{"formula": "HfSe2", "sg": "#14", "case": "(100) plane strained biaxially by +2%, remaining dimensions unchanged", "xc": "PBE", "remark": "doubtful", "mean electronic relative permittivity": 12.91, "long-wavelength refractive index (mean over directions)": 3.593, "lab value": "unstrained HfSe2 (P-3m1): electronic permittivity = 8.05 (in the basal plane, infrared reflectivity), refractive index = 2.84"}
{"formula": "NaMnSiO4", "sg": "#62", "xc": "PBE+U", "energy of formation [eV per atom]": -2.6}
{"formula": "Sn2PbSi", "sg": "P-4m2", "xc": "PBEsol", "volume [Å³ per atom]": 32}
{"formula": "B1 MgTe", "case": "uniaxial [111] strain of +2%", "xc": "HSE06@PBE", "calculated smallest direct gap [eV]": 3.030, "lab value": "unstrained MgTe (zincblende, F-43m): band gap = 3.4 eV (direct, low temperature)"}
{"formula": "MnCo3Fe8O16", "sg": "P-4m2", "xc": "PBE+U", "largest spin moment on one atom [μB]": 4.480}
{"formula": "ordered Si0.5Ge0.5", "sg": "#166", "case": "(0001) biaxial strain, ε = -0.5%", "xc": "PBEsol", "energy relative to the unstrained cell [meV/atom]": 0.677, "mean in-plane stress, positive in tension [GPa]": -0.988}
{"formula": "InGa3Al2N6", "sg": "#8", "xc": "MACE-MPA-0 (machine-learned potential)", "remark": "without LO-TO splitting", "top optical phonon [cm⁻¹]": 738}
{"formula": "Ag3SnP7", "sg": "#11", "case": "(001) plane strained biaxially by +3%, remaining dimensions unchanged", "xc": "HSE06@PBE", "calculated smallest direct gap [eV]": 1.357}
{"formula": "CsAgO", "sg": "#139", "case": "(001) biaxial strain, ε = +2%", "xc": "PET-MAD-S 1.6 (machine-learned potential)", "remark": "without LO-TO splitting", "top optical phonon [cm⁻¹]": 480}
{"formula": "tetragonal BaTiO3", "sg": "#99", "case": "(001) biaxial strain, ε = -3.6%", "xc": "PBE", "strain normal to the (001) plane [%]": 11.41}
{"formula": "Co3Cu3Sn2", "sg": "#25", "case": "uniaxial [010] strain of -1.5%", "xc": "MACE-MPA-0 (machine-learned potential)", "energy relative to the unstrained cell [meV/atom]": 1.195, "uniaxial stress, positive in tension [GPa]": -1.937}
{"formula": "SiC", "sg": "#5", "xc": "r²SCAN", "shortest distance from Si to another atom [Å]": 1.853}